[PET-OMAD-S (machine-learned potential)] tetragonal AlIn2Mg9 (P4/mmm, #123), neutral Al-on-In antisite defect, 48-atom cell, from the pure elements: energy of formation = 0.5 eV
[LDA] orthorhombic Ge2Si (Pmm2, #25), neutral Si-on-Ge antisite defect (site 8 of 8), 48-atom cell, Si-rich (remark: doubtful: it includes the strain energy of another functional's geometry): energy of formation = 0.1 eV
[PBEsol] Fe2P2O7 (P21/c), neutral O vacancy (site 1 of 4), 44-atom cell, from the pure elements: energy of formation = 3.2 eV
[rev-vdW-DF2] tetragonal GaNRuSr2 (P4/mmm, #123), neutral vacant Sr site, 30-atom cell, from the pure elements (remark: doubtful: it includes the strain energy of another functional's geometry): energy of formation = 1.4 eV
[r2SCAN] rhombohedral AgAl4Ge2La (R-3m, #166), neutral vacant Ge site, 32-atom cell, from the pure elements: energy of formation = 2.0 eV
[r2SCAN] Ca2CrTaO6 (C2/m), neutral Cr vacancy, 40-atom cell, from the pure elements (remark: not the ground state; doubtful): energy of formation = 8.9 eV
[rMS-RPBEl] hexagonal Ag15Pd (P-6m2, #187), neutral vacant Ag site (site 1 of 5), 32-atom cell, Ag-rich (remark: doubtful: it includes the strain energy of another functional's geometry): energy of formation = 0.7 eV
[LDA] orthorhombic BaCaTe3Zn (Cmcm, #63), neutral vacant Te site (6-fold site), 36-atom cell, from the pure elements (remark: doubtful: it includes the strain energy of another functional's geometry): energy of formation = 3.6 eV
[PBEsol] tetragonal GeNiSn2Sr (I4mm, #107), neutral Ni-on-Ge antisite defect, 25-atom cell, from the pure elements: energy of formation = 1.0 eV
[SevenNet-l3i5 (machine-learned potential)] tetragonal Ge2La2Pd5 (P4/mmm, #123), neutral vacant Pd site (12-fold site), 36-atom cell, from the pure elements: energy of formation = 1.1 eV
[rMS-RPBEl] hexagonal In3Sb3Sc10 (P-62m, #189), neutral vacant Sb site, 32-atom cell, from the pure elements (remark: doubtful: it includes the strain energy of another functional's geometry): energy of formation = 3.8 eV
[LDA] Ge2Sb4S3Te5 (Cm), neutral Te vacancy (site 4 of 5), 42-atom cell, from the pure elements (remark: doubtful: it includes the strain energy of another functional's geometry): energy of formation = 1.5 eV
[PBEsol] trigonal NiPd2Te6 (P-31m, #162), neutral vacant Pd site, 27-atom cell, from the pure elements: energy of formation = 1.6 eV
[r²SCAN+D3(BJ)] tetragonal Mo5NbW2 (I4/mmm, #139), neutral vacant W site, 32-atom cell, from the pure elements: energy of formation = 4.3 eV
[HSE06] Rb2Zn2OS2 (C2/m), neutral S interstitial, 28-atom cell, from the pure elements: energy of formation = 1.4 eV
[MACE-MPA-0 (machine-learned potential)] triclinic GaO2PS2 (P1, #1), neutral P-on-Ga antisite defect, 36-atom cell, from the pure elements: energy of formation = 2.4 eV
[r2SCAN] monoclinic CaMg2Zn9 (C2/m, #12), neutral Ca-on-Mg antisite defect, 36-atom cell, from the pure elements: energy of formation = -0.3 eV
[HSE06] rhombohedral Al3CuNiPt3 (R3, #146), neutral vacant Al site, 32-atom cell, from the pure elements (remark: doubtful: it includes the strain energy of another functional's geometry): energy of formation = 3.0 eV
[HSE06] monoclinic As3In7P4 (Cm, #8), neutral vacant In site (site 1 of 7), 42-atom cell, from the pure elements (remark: doubtful: it includes the strain energy of another functional's geometry): energy of formation = 5.2 eV
[PBEsol] monoclinic C3Ge3Si4Sn2 (Pm, #6), neutral vacant Ge site (site 2 of 3), 24-atom cell, from the pure elements (remark: doubtful): energy of formation = 0.1 eV
[HSE06] Cs2Sb (Pnma), neutral Sb vacancy (11-fold site), 48-atom cell, Cs-rich (remark: doubtful: it includes the strain energy of another functional's geometry): energy of formation = 0.6 eV
[WC] tavorite-type FFeLiO4S, neutral vacant Li site, 32-atom cell, from the pure elements (remark: doubtful: it includes the strain energy of another functional's geometry): energy of formation = 2.3 eV
[r²SCAN+rVV10] tetragonal Ni6TiZn (P4/mmm, #123), neutral vacant Ti site, 32-atom cell, from the pure elements (remark: doubtful: it includes the strain energy of another functional's geometry): energy of formation = 4.0 eV
[r²SCAN+D3(BJ)-ATM] Ru4Ge3Si3 (C2), neutral Si vacancy (8-fold site), 40-atom cell, from the pure elements (remark: doubtful: it includes the strain energy of another functional's geometry): energy of formation = 3.8 eV